First-principles data

HSE06+D3(BJ) gives ordered MoS₀.₅Se₀.₅Te [P3m1] a computed band-gap energy of 0.46 eV.
DFT-HSE06 predicts that Rb3NaAuICl2 [Pm] (+0.75% shear strain between [100] and [010]) has a computed band-gap energy of 3.52 eV.
DFT-PBEsol gives MgTiRhIn [F-43m] a computed band-gap energy of 0.57 eV.
DFT-HSE06 gives B₄AlSb₃As₂ [Imm2] (ε = +2.25% along [001], all other strain components zero) a computed band-gap energy of 0.00 eV.
DFT-r2SCAN predicts that Al₂TaC₃ [P-3m1] (+2% (10-10) biaxial strain) has a computed band-gap energy of 0.00 eV.
DFT-r2SCAN predicts that TiCd₂ [P6/mmm] has a computed band-gap energy of 0.00 eV.
DFT-PBEsol predicts that CuRh2Zn [I-4m2] (on the lattice of IrRh2Zn) has a computed band-gap energy of 0.00 eV.
rMGGAC gives ordered Ge₀.₅Si₀.₅O₂ [Cmmm] (3 GPa) a computed band-gap energy of 4.36 eV.
DFT-HSE06 gives ordered Ga₀.₂Al₀.₈As₀.₂Sb₀.₈ [R3m] a computed band-gap energy of 0.47 eV.
DFT-HSE06 gives KIrS2 [R3m] (+3% uniaxial strain along [0001]) a computed band-gap energy of 2.28 eV.
PBEsol+D3(BJ) predicts that rutile MgF₂ [P4₂/mnm] has a computed band-gap energy of 6.73 eV. When it is measured, the band gap is 12.0 eV.
CAM-B3LYP gives Sr3Ti2ZrO9 [P-3m1] a computed band-gap energy of 6.87 eV.
MS-PBEl gives CoRh₂In [Fm-3m] a computed band-gap energy of 0.00 eV.
DFT (LDA) predicts that ordered Ga₀.₇₅Al₀.₂₅As₀.₅Sb₀.₅ [Pmm2] (+0.8% (100) biaxial strain) has a computed band-gap energy of 0.00 eV.
QSGW predicts that cubic perovskite RbCaH₃ has a computed band-gap energy of 6.98 eV.
DFT-HSE06 gives ordered Sn₀.₅Ge₀.₅Se₀.₅Te₀.₅ [R3m] (-1.5% (0001) biaxial strain) a computed band-gap energy of 0.41 eV.
DFT-HSE06 predicts that MgPbSn2Te4 [P2/m] has a computed band-gap energy of 0.24 eV.
DFT-HSE06 predicts that Ca₂Ir₂AlSi [P4mm] has a computed band-gap energy of 0.00 eV.
r2SCANh predicts that ordered Sc₀.₂₅Al₀.₅Ga₀.₂₅N [Pmm2] has a computed band-gap energy of 3.78 eV.
DFT (LDA) gives SnH₄ [C2/c] (8 GPa) a computed band-gap energy of 2.40 eV.
DFT-r2SCAN predicts that NaLaLi₂Cl₆ [R3] has a computed band-gap energy of 4.97 eV.
DFT-HSE06 gives KSePS [Cc] a computed band-gap energy of 2.48 eV.
HSE12 predicts that NbCoRuSi₂ [I-4m2] (at the lattice parameters of NbCoNiSi₂) has a computed band-gap energy of 0.00 eV.
DFT-HSE06 predicts that Ru₂NiAl₃ [P-3m1] (2.5 GPa) has a computed band-gap energy of 0.00 eV.